ZrTi6Bi6 in P6/mmm by r²SCAN => average Bader volume per Zr atom 18.4 Å³, average Bader volume per Ti atom 13.2 Å³, average Bader volume per Bi atom 30.6 Å³
La2Rh5P2 in P4/mmm by r²SCAN => average Bader volume per La atom 18.9 Å³, average Bader volume per Rh atom 17.8 Å³, average Bader volume per P atom 15.5 Å³
Sr2Mg2Pd in C2/c by r²SCAN => average Bader volume per Sr atom 24.5 Å³, average Bader volume per Mg atom 24.7 Å³, average Bader volume per Pd atom 52.4 Å³
Ba2Sr2Zn3Si5 in P-6m2 by r²SCAN => average Bader volume per Ba atom 28.1 Å³, average Bader volume per Sr atom 19.8 Å³, average Bader volume per Zn atom 20.8 Å³, average Bader volume per Si atom 28.4 Å³
Y5InGe2 in I4/mcm by r²SCAN => average Bader volume per Y atom 19.5 Å³, average Bader volume per In atom 47.2 Å³, average Bader volume per Ge atom 33.2 Å³
Ca2ZnO3 in Cmc2_1 by r²SCAN => average Bader volume per Ca atom 12.7 Å³, average Bader volume per Zn atom 11.3 Å³, average Bader volume per O atom 17.1 Å³
W3Mo2Cr in Cmmm by r²SCAN => average Bader volume per W atom 16.6 Å³, average Bader volume per Mo atom 14.8 Å³, average Bader volume per Cr atom 11.2 Å³
Co2Al3 in I4/mmm by r²SCAN => average Bader volume per Co atom 20.1 Å³, average Bader volume per Al atom 6.9 Å³
Sc6IrP2 in P-62m by r²SCAN => average Bader volume per Sc atom 12.6 Å³, average Bader volume per Ir atom 38.1 Å³, average Bader volume per P atom 30.2 Å³
AgGa3Al in Pmma by r²SCAN => average Bader volume per Ag atom 19.4 Å³, average Bader volume per Ga atom 19.3 Å³, average Bader volume per Al atom 12.7 Å³
Zr5InGa2 in I4/mcm by r²SCAN => average Bader volume per Zr atom 18.6 Å³, average Bader volume per In atom 30.4 Å³, average Bader volume per Ga atom 23.6 Å³
Sc3TaO7 in Cmcm by r²SCAN => average Bader volume per Sc atom 8.7 Å³, average Bader volume per Ta atom 8.7 Å³, average Bader volume per O atom 13.0 Å³